We ran rev-vdW-DF2 on the band of the symmetric Mo-O stretch of O bonded to C and two Mo (mixed with the symmetric Mo-C stretch of C bonded to three Mo, O and W; one mode per cell) at the reacting site after the step W(CO)6 → W(CO)5* + CO* on adsorbate-free Mo(110) (cell area 1.1 nm²) (remark: such values missed their lab check in r2SCAN+rVV10; the product may have lower forms) and found that its harmonic wavenumber is 395 cm⁻¹.

When the band of the Hf-S stretch of SH bonded to Hf (mixed with the torsion of SH bonded to Hf; one mode per cell) at the reacting site after the step O-HfBr3* + H2S → O-HfBr2(SH)* + HBr (earlier: HfBr4 binds at O-H and loses Br as HBr) on (101) surface of α-cristobalite SiO$_2$ with 4.9 Q³ silanols/nm² (cell area 1.6 nm²) is calculated with HSE06-D3(BJ) (remark: not checked against measurements; the product may have lower forms; less sure, as it couples to atoms that were held), the infrared intensity I$_⊥$ (per cell, field perpendicular to the surface plane) is 0.0 km/mol.

We ran r²SCAN+rVV10 on tetragonal (P42/nmc) ZrO2 with Sc on 12.5% of the cation sites and compensating vacancies on 3.12% of the O sites (clamped to the polar phase's (111) plane at -2% biaxial strain, in its own lowest orientation, one quasi-random Zr28Sc4O62 cell) (remark: not checked against measurements) and found that its average ion-clamped dielectric constant ε$_∞$ is 5.00.

When the metal atom (of those within 4 Å) whose 1s level changes most at interstitial H (charge +1) in non-crystalline In–Ga–Zn oxide with [In]:[Ga]:[Zn] = 2:1:2 is calculated with r²SCAN ΔSCF (remark: not checked against measurements; a learned potential made the glass; without the cell's charged background, about 0.2 eV higher per unit of positive charge; some sites include a lasting rearrangement of the glass), the In 3d BE shift vs. the defect-free film's In mean (average of 12 In sites) is 0.30 eV, the In 3d binding energy minus its mean value in the defect-free film (minimum over 12 In sites) is -0.09 eV, the XPS binding-energy shift of In 3d from the indium average in the defect-free film (highest value among 12 sites where the probed atom is In) is 0.65 eV, the average In 3d binding energy shift of the 6 In atoms coordinated by 5 O, with respect to the In average in the defect-free film is 0.38 eV and the average In 3d binding energy shift of the 5 In atoms coordinated by 6 O, with respect to the In average in the defect-free film is 0.15 eV.

When an O vacancy near the interface of SiO2 on the polar faces of Al0.25Ga0.75N (5.9 Å into the amorphous SiO2 from interface 1, the metal face, (0001), of Al0.25Ga0.75N against SiO2, total charge 0, reaction: among the atoms of Si-Si + a free H atom, a step that forms Si-H) is calculated with r²SCAN+rVV10 (remark: one path at one site in one model; a more direct path may be much lower; a doubtful saddle; no saddle lies above both ends; not checked against measurements), the E$_{TS}$ relative to the isolated neutral site and a free H atom is -0.13 eV.

We ran r²SCAN+rVV10//rev-vdW-DF2 on the reaction TiCpCl3* → TiCl3* + (Cp)* on Al-terminated Al3Ti(110) precovered with 5.0 C2H5 per nm² (surface cell area 1.4 nm²) (remark: the same calculation in rev-vdW-DF2 missed its lab check on clean surfaces' barriers; the program warned about an electronic state; the layer rearranges into a higher form than its reference, and a lower one may exist; a lower path, on which other bonds change too, may exist; it binds differently on the clean surface; the clean surface's value is doubtful) and found that its ΔE$_a$,app (covered − clean), with gas-phase reference states is 3.66 eV.

We ran transition-state theory with Eckart tunneling on ωB97M-V//ωB97X-D3(BJ) on the gas-phase reaction of Co(CH$_2$CHCH$_2$)(CO)$_2$ with CH$_4$ giving the oxidative-addition product CoH(CH$_2$CHCH$_2$)(CH$_3$)(CO)$_2$ (remark: this method missed its lab check on rates; may be far slower at low pressure) and found that its log10 rate constant (cm3 molecule-1 s-1, 100 °C, high-P limit) is -30.9, its log10 rate constant (cm3 molecule-1 s-1, 200 °C, high-P limit) is -27.1, its log10 rate constant (cm3 molecule-1 s-1, 300 °C, high-P limit) is -24.6 and its log10 rate constant (cm3 molecule-1 s-1, 400 °C, high-P limit) is -22.9.

We ran DFT (r2SCAN) on an In atom (with a share of the trapped electrons; neighbours O at 2.19, 2.22, 2.23 and 2.27 Å; H at 2.06 Å; nearest metal In at 2.79 Å; 1.83 Å from the defect) at an O vacancy holding one H (charge -1; as H on metal; the missing O was bonded to 3 In and 1 Zn; nearest metals In at 1.8 Å, In at 2.1 Å, Zn at 2.2 Å, In at 2.3 Å and Ga at 3.2 Å) in amorphous In-Ga-Zn oxide (In:Ga:Zn = 2:1:1) (remark: not checked against measurements; a learned potential made the glass; it may ionize in a larger cell; metals trap two of the electrons, and in HSE06 such forms are almost never as stable as charge +1; without the cell's charged background, about 0.2 eV higher per unit of positive charge; with the core hole its sign may differ) and found that its In 1s BE shift (initial state only) vs. mean In BE of the defect-free film is -0.07 eV and its defect-induced initial-state shift in the In 1s binding energy of the same atom is 0.56 eV.